Calculated properties

Within optB88-vdW//rev-vdW-DF2, the reaction AlH(hfac)* → Al(hfac)* + H* on Al/Cu-terminated θ-CuAl2(101) (hfac: hexafluoroacetylacetonate) (remark: this method puts whole depositions too far uphill) is found to have a reaction energy with each species adsorbed separately of 0.31 eV.

Within transition-state theory on r²SCAN+rVV10, the reaction Si-O + H2 → Si-H + H-O of one molecule with one Si-O bond in SiO2 in a low-density amorphous state (one typical bond, r = 1.61 Å, θ(Si–O–Si) = 146°, nearest neighbors of attacked Si: 4 O, of leaving O: 2 Si) (remark: not checked against measurements; the glass is a bond-switching model; the attacked bond doesn't fully break; no tunnelling or back reaction) is found to have a pre-exponential factor including the ZPE term at 25 °C (log10 of the value in s⁻¹) of 10.9, a log10 of the first-order rate constant in s⁻¹ at 400 °C for a molecule adjacent to the bond of -8.7, a log10 of the reaction rate per bond in s⁻¹ at 400 °C, in equilibrium with the gas at 1 bar of -13.0, a pre-exponential factor including the ZPE term at 400 °C (log10 of the value in s⁻¹) of 10.9, a log10 of the first-order rate constant in s⁻¹ at 900 °C for a molecule adjacent to the bond of -0.4 and a log10 of the reaction rate per bond in s⁻¹ at 900 °C, in equilibrium with the gas at 1 bar of -4.7.

Interstitial B in zinc-blende GaAs (F-43m) (charge -1, no free-carrier scattering, 1e20 defects/cm³) was studied in r²SCAN + T-matrix and Boltzmann transport (remark: this method missed its lab check on dopants that give free carriers; the defect's scattering is probably a little low), where its relative reduction in κph (300 K) equals 64 % and its defect contribution to the thermal resistivity at 300 K equals 41 m K/kW.

Within r²SCAN on HSE06 geometries, the Mn_Ga–V_Ga complex in wurtzite GaN (charge -3, spin 2, about Cs symmetry, nucleus: N with 1 Mn at 1.83 Å and 2 Ga at 1.87 Å, 1.83 Å from the atom with the most spin) (remark: may be spin-contaminated) is found to have a ¹⁴N nuclear quadrupole coupling constant of -1.71 MHz and an integrated spin magnetization in the atom's Voronoi volume of -0.158 electrons.

the splitting of H2* into 2 H* on NiAl(110) terminated by both Al and Ni, with H precoverage of 14.9 per nm² (surface cell area 0.94 nm²) was studied in RPBE//rev-vdW-DF2 (remark: DFT didn't follow the whole path), where its barrier height from the adsorbed reactant to the transition state equals 0.51 eV and its apparent activation barrier, referenced to the gas-phase reactant equals 0.46 eV.

Within LAK on r²SCAN geometries, an In atom (bonded to 4 O; 2.56 Å from the defect) at interstitial H (charge +1; as a hydroxyl; nearest metals Ga at 2.4 Å, Ga at 2.5 Å, In at 2.6 Å, Ga at 2.7 Å and In at 3.0 Å) in amorphous In-Ga-Zn oxide (In:Ga:Zn = 1:2:1) (remark: such values missed their lab check, which had only other elements; a learned potential made the glass) is found to have a nuclear quadrupole interaction constant C_Q(¹¹⁵In) of -282 MHz.

the reaction EtCpH* → (EtCp)* + H* on Al-terminated Ni2Al3(10-11) (EtCpH: 1-ethylcyclopentadiene) was studied in harmonic transition-state theory on optB88-vdW//rev-vdW-DF2 (remark: the same calculation in rev-vdW-DF2 missed its lab check on barriers), where its log10 of the forward rate constant in s⁻¹ at 200 °C equals 8.9, its log10 of the forward rate constant in s⁻¹ at 300 °C equals 9.7, its log10 of the forward rate constant in s⁻¹ at 400 °C equals 10.3, its log10 of the site-normalized backward rate constant in s⁻¹ at unit coverages, 300 °C equals 5.4 and its common logarithm of the reaction probability per molecule striking the surface from the gas at 300 °C equals 0.0.

Within r²SCAN with HSE06 band edges, C on Mg's site in MgZn7Se8 (F-43m) (an ordered alloy) (remark: such peaks were too low in GaN) is found to have a vertical emission energy for radiative hole capture by the 0 state of 0.86 eV.

Within HSE06, the B_C–Be_C complex in cubic diamond (C) (charge 0, spin 1/2, about Cs symmetry, nucleus: C with 4 C at 1.53 to 1.55 Å, 2.41 Å from the atom with the most spin, mean of 2 alike) (remark: probably depends on the cell's size) is found to have an A(¹³C) principal value (smallest in magnitude) of 6.74 MHz, a principal ¹³C hyperfine coupling constant of intermediate magnitude of 6.90 MHz, a largest-magnitude principal component of the carbon-13 HFC tensor of 21.3 MHz and a part of the ¹³C hyperfine constant a_iso due to core-electron spin polarization of -5.05 MHz.

Within r²SCAN with a full core hole, an O atom (neighbours Ga at 1.81 Å (which has 4 O), Ga at 1.88 Å (5 O), Zn at 2.07 Å (5 O)) in a-InGaZnO (In:Ga:Zn = 1:4:1) (quenched structure 5, no defects, broadening of 1 eV, energy axis shifted so the ZnO peak matches experiment) (remark: not checked against measurements; a learned potential made the glass) is found to have an O K-edge XAS peak cross-section (1st of 4 peaks) of 0.92 Mb, an O K-edge XANES peak height (absolute cross section, 2nd of 4 peaks) of 0.96 Mb, an absolute height of the 3rd of 4 oxygen K-edge absorption peaks of 0.62 Mb and an O K-edge absorption cross section at the 4th of 4 peaks of 0.43 Mb.

gaseous Co(SiCl3)(CO)2 (name: dicarbonyl(trichlorosilyl)cobalt) was studied in G0W0@ωB97X-D3(BJ)//ωB97X-D3(BJ) (remark: not checked against measurements; a ground state's spin is unsure), where its BE of occupied level 7 (levels counted from the highest, degeneracies grouped) equals 10.8 eV, its BE of occupied level 8 (levels counted from the highest, degeneracies grouped) equals 10.9 eV, its BE of occupied level 9 (levels counted from the highest, degeneracies grouped) equals 11.1 eV, its BE of occupied level 10 (levels counted from the highest, degeneracies grouped) equals 11.1 eV, its BE of occupied level 11 (levels counted from the highest, degeneracies grouped) equals 11.2 eV and its BE of occupied level 12 (levels counted from the highest, degeneracies grouped) equals 11.5 eV.

an As vacancy near the interface of Al2O3 on In-terminated InAs(001) (8.2 Å into the InAs from interface 2, the lower cation-terminated (001) face of InAs against Al2O3, at a site bonded to 4 In) was studied in HSE06 (remark: one site in one model; one charge is only metastable; this method missed its lab check; includes rebonding), where its ΔQ (+1/-1) equals 19.2 amu^½ Å.

Within rev-vdW-DF2, SiH2Cl2(ads) → SiHCl2(ads) + H(ads) on Si-terminated CoSi2(111), iPr-dad-precovered at 0.7 nm⁻² (1.49 nm² cell, iPr-dad: 1,4-diisopropyl-1,4-diazabutadiene) (remark: this method missed its lab check on clean surfaces' barriers; the saddle is mainly another motion than the bond's breaking; the clean surface's cell may differ in width; the clean surface's value is doubtful) is found to have a transition-state energy relative to that on the clean surface, both referenced to the gas phase of -0.07 eV.

Within HISS, a V_As centre in the near-interface region of Al2O3 on cation-terminated In0.5Ga0.5As(001) (7.9 Å below interface 1 on the In0.5Ga0.5As side, top Al2O3/cation-terminated In0.5Ga0.5As(001) interface) (remark: one site in one model; one charge is only metastable; the same calculation in HSE06 missed its lab check) is found to have a defect transition level (+1/0) above EV of In0.5Ga0.5As of 0.97 eV, a defect transition level (+1/-1) above EV of In0.5Ga0.5As of 0.95 eV, a defect transition level (0/-1) above EV of In0.5Ga0.5As of 0.94 eV and a defect transition level (-1/-2) above EV of In0.5Ga0.5As of 1.39 eV.

the reaction Al(CH3)2Cl* → Al(CH3)Cl* + CH3* on Al-terminated γ-TiAl(110) precovered with 8.8 Cl per nm² (surface cell area 1.37 nm²) was studied in harmonic transition-state theory on optB88-vdW//rev-vdW-DF2 (remark: the same calculation in rev-vdW-DF2 missed its lab check on clean surfaces' barriers; the layer has a lower arrangement that the search missed; the barrier may be far too high, as the path may not begin at the reactant's lowest pose; the saddle has no imaginary mode on a rigid slab; the surface itself rearranges; counts from the reactant's rearranged layer; the top may be too high, as its layer is in a higher form than the reactant's; the search may have missed a lower arrangement of the layer; may include a further rebuilding of the surface; the layer is metastable; the saddle is mainly another motion than the bond's breaking; may be too fast, as any rise to the separated fragments isn't counted), where its log₁₀ of the reaction probability per gas-surface collision at 300 °C, without blocking by the layer equals -21.9.

A C atom (in C11H19O2Ti; bonded to 3 C and Ti; one of 5 alike) of the adsorbed product of the step O-Ti(C5Me5)(OMe)2* + H2O → O-Ti(C5Me5)(OH)(OMe)* + MeOH (earlier: Ti(C5Me5)(OMe)3 binds at O-H and loses OMe as MeOH) on surface-hydroxylated anatase TiO2(001) (4.7 OH_t/nm²) (0.78 nm⁻² coverage) was studied in r²SCAN ΔSCF on r²SCAN+rVV10 geometries (remark: not checked against measurements; the real surface's full reconstruction is left out; the product may have lower forms), where its core-level C 1s binding-energy shift (relative to C bonded to 3 C and Ti in gaseous Ti(C5Me5)(OMe)3) equals 0.79 eV, its initial-state part of the C 1s shift (relative to C bonded to 3 C and Ti in gaseous Ti(C5Me5)(OMe)3) equals 1.64 eV and its final-state (screening) part of the C 1s shift (relative to C bonded to 3 C and Ti in gaseous Ti(C5Me5)(OMe)3) equals -0.85 eV.

Within r2SCAN, Cu at the coincidence interface of Ir(111) with N-terminated wurtzite AlN(000-1) (one solute atom per 0.77 nm², matched at 4:3 surface cells, rotated by 30°, AlN strained by 1% and 1%) (remark: not checked against measurements; an idealized interface, with no sites tried inside the AlN; the fracture surfaces are metastable; includes a transfer of charge that parted faces wouldn't have) is found to have a solute free-surface segregation energy, AlN fracture surface vs bulk Ir substitutional site (negative if favourable) of -0.41 eV.

An O atom (bonded to 1 In and 2 Ga at 1.87 to 2.16 Å) in amorphous indium gallium oxide with an atomic In:Ga ratio of 1:2 (non-defective cell, melt-quench realization 8) was studied in r²SCAN with semicore states (remark: such values missed their lab check; a learned potential made the glass), where its ¹⁷O QCC (C_Q) equals 4.88 MHz.

The ligand transfer F* + Zn(CH3)2 → CH3* + ZnF(CH3), which hands CH3 to a top Hf atom (originally bonded to 6 F) on non-crystalline HfF4 (1.39 nm² surface cell) was studied in HSE06-D3(BJ)//r²SCAN+rVV10 (remark: not checked against measurements; one site of one small amorphous model), where its reactant adsorption energy before reaction (negative means binding) equals -0.63 eV, its reaction energy from the separated reactants to the separated products equals 1.11 eV, its energy change from the separated reactants to the products as adsorbed, desorption not included equals -0.63 eV and its desorption energy of the product molecule equals 1.75 eV.

Fe_N in Mo2N (I41/amd) was studied in PBEsol on r²SCAN geometries (remark: not checked against measurements; the host's order may not be its lowest; the perfect host can distort, which makes this less sure), where its solution energy of Fe relative to bulk Fe and N2 equals 4.55 eV.

The 12 O atoms (those within 4 Å of the defect) at interstitial H (charge -1; as H on metal; nearest metals Zn at 1.8 Å, In at 1.9 Å, In at 2.3 Å, Zn at 2.8 Å and Zn at 3.2 Å) in amorphous In-Zn oxide (In:Zn = 1:2) was studied in r2SCAN (remark: not checked against measurements; a learned potential made the glass; usually not the lowest form at this charge; includes a lasting rearrangement of the glass; without the cell's charged background, about 0.2 eV higher per unit of positive charge), where its average initial-state O 1s BE shift vs. the same atoms in the defect-free cell equals -0.05 eV.

As_Ga in zinc blende GaP (F-43m) (total magnetization (μB): 0 for q = +2, 1 for q = +1) was studied in HISS (remark: the same atoms are lower as another defect; from an extrapolated curve; such barriers missed their lab check, and real ones can be far lower), where its electron capture barrier Eb (classical, CCD, initial charge state q = +2) equals 1.80 eV.

an extra N atom in amorphous Ru37Ta37N26 (in one cell, at the most stable site, with nearby atoms Ta 1.97, Ta 2.02, Ta 2.04, Ru 2.24, Ru 2.27 Å away, without zero-point energy) was studied in PBEsol on rescaled r²SCAN geometries (remark: not checked against measurements; a learned potential made the glass), where its solution energy E_sol at the lowest-energy site (per atom, referenced to N2 gas) equals -1.19 eV.

Within r²SCAN with HSE06 band edges, interstitial Ru in InAlP2 (P-4m2) (remark: a lower state may be missing; a charge may not be stable) is found to have a lowest stable defect charge state of -2 e.